Calculated properties

## (1 0 1)-oriented Mn3CoB4 surface (Pm)
r2SCAN results
remark: on the Co side of (101), next to Co and Mn
E_ads(dissociated H2O, adjacent fragments, r2SCAN): -2.37 eV

## (0 0 1)-oriented Ta4Mo3Fe surface (Pmmm)
r2SCAN results
remark: on the TaFe side of (001), next to Fe and Ta
E_ads(dissociated H2O, adjacent fragments, r2SCAN): -2.68 eV

## (1 3 1)-oriented Hf6C5 surface (C2/m)
r2SCAN results
remark: on (131), O next to Hf, H to C
E_ads(dissociated H2O, adjacent fragments, r2SCAN): -1.78 eV

## Hf2Ti3Ge4 (P21/c), (102) surface
r2SCAN results
remark: on (102), O next to Hf and Ti, H to Ge
E_ads(dissociated H2O, adjacent fragments, r2SCAN): -2.47 eV